Within DFT-r2SCAN, cadmium diffusion by exchange with a vacancy in cubic Mo3Al (Pm-3n) (on the Mo sublattice, in a pair with one Mo vacancy) is found to have a Bader charge of Cd (in the lowest state) of -0.32 e, a magnetic moment of Cd (in the lowest state) of 0 μB, a relaxation volume (in the lowest state) of -0.1 Å³, a shortest Cd-Al distance (in the lowest state) of 2.67 Å and a shortest Cd-Mo distance (in the lowest state) of 2.88 Å.
Cd migration by the vacancy mechanism in ScAl (Pm-3m) (on Al's site, paired with a vacancy of Al) was studied in DFT-r2SCAN, where its Bader charge of Cd (at the transition state) equals -1.30 e, its magnetic moment of Cd (at the transition state) equals 0 μB, its relaxation volume (at the transition state) equals 14.5 Å³, its shortest Cd-Sc distance (at the transition state) equals 2.93 Å and its shortest Cd-Al distance (at the transition state) equals 3.19 Å.
Within DFT-r2SCAN, Cd migration by the vacancy mechanism in PtAl2 (Fm-3m) (on Al's site, paired with a vacancy of Al) is found to have a Bader charge of Cd (at the transition state) of 0.37 e, a magnetic moment of Cd (at the transition state) of 0 μB, a relaxation volume (at the transition state) of 2.8 Å³, a shortest Cd-Pt distance (at the transition state) of 2.67 Å and a shortest Cd-Al distance (at the transition state) of 2.97 Å.